According to evGW@r2SCAN, Al5P3Sb2 in R3m has a theoretical band gap of 1.0 eV.

At the r²SCAN level, KBrF6 in R-3 shows a static dielectric constant of 8.

At the PBEsol+SOC level, SrEuCu2As2 in P-3m1 shows a density of states within about 0.2 eV of the Fermi level of 0.947 states/eV per atom, a largest spin moment on one atom of 6.490 μB and a largest orbital moment on one atom, in size of 0.432 μB.

At the Stillinger-Weber (force field) level, HgZn2SeTe2 in Imm2 (+1% strain along [010], no Poisson relaxation) (remark: without LO-TO splitting) shows a highest zone-center phonon of 299 cm-1.